HSE06 run on Al₃AsGa₅Sb₇ (Pmm2), neutral V_Ga defect (site 2 of 3), 32-atom supercell, referenced to the pure elements (remark: doubtful: it includes the strain energy of another functional's geometry) finished: ΔEf = 3.03 eV
HSE06 run on ZrTi3Pd12 (P4/mmm), neutral Zr-on-Pd antisite (site 1 of 5), 32-atom cell, from the pure elements (remark: doubtful: it includes the strain energy of another functional's geometry) finished: ΔEf = 2.46 eV
GAM run on CoCuTi₂ (P4mm), neutral V_Ti defect (site 3 of 6), 48-atom supercell, referenced to the pure elements (remark: doubtful: it includes the strain energy of another functional's geometry) finished: ΔEf = 4.12 eV
SevenNet-l3i5 (machine-learned potential) run on Mn₃NbTi₂ (P4/mmm), neutral Nb_Mn defect (next to 8 Ti), 24-atom supercell, referenced to the pure elements finished: ΔEf = 1.38 eV
LDA run on K3ZnF6 (I4/m), neutral F interstitial, 30-atom cell, from the pure elements (remark: doubtful: it includes the strain energy of another functional's geometry) finished: ΔEf = -0.54 eV
HSE06 run on Hf₃Ru₂Ta (P4/mmm), neutral Ru_Ta defect, 24-atom supercell, referenced to the pure elements (remark: doubtful: it includes the strain energy of another functional's geometry) finished: ΔEf = -1.14 eV
PBEsol run on GeTi₂ (P4/nmm), neutral Hᵢ defect, 24-atom supercell, Ti-rich conditions finished: ΔEf = -0.78 eV
HSE06 run on Pb₄S₇Sn₃ (Imm2), neutral S_Pb defect (site 3 of 4), 28-atom supercell, referenced to the pure elements (remark: doubtful: it includes the strain energy of another functional's geometry) finished: ΔEf = 3.18 eV
r2SCAN run on Ag₃Ca₄Mg (P4/mmm), neutral Oᵢ defect, 32-atom supercell, referenced to the pure elements finished: ΔEf = -5.10 eV
PET-OMAD-S (machine-learned potential) run on Al₉MgSc₂ (P4/mmm), neutral Mg_Sc defect, 48-atom supercell, referenced to the pure elements finished: ΔEf = 2.03 eV
LDA run on ZrSb (Cmcm), neutral H interstitial, 36-atom cell, Sb-rich (remark: doubtful: it includes the strain energy of another functional's geometry) finished: ΔEf = -1.42 eV
vdW-DF-cx run on Al₂CaZn₄ (I4/mmm), neutral Nᵢ defect, 28-atom supercell, referenced to the pure elements finished: ΔEf = -1.08 eV
PBEsol run on CSnTi₃ (Cmcm), neutral V_Sn defect, 30-atom supercell, referenced to the pure elements finished: ΔEf = 3.28 eV
r2SCAN run on ZrWN (P4/nmm), neutral N interstitial, 24-atom cell, from the pure elements finished: ΔEf = -3.19 eV
r²SCAN+SOC run on IrPt₇ (Fm3̄m), neutral Pt_Ir defect, 32-atom supercell, Ir-rich conditions (remark: doubtful: it includes the strain energy of another functional's geometry) finished: ΔEf = -0.46 eV
r2SCAN run on NNi₃Pd (C2/m), neutral V_N defect, 30-atom supercell, referenced to the pure elements finished: ΔEf = 0.39 eV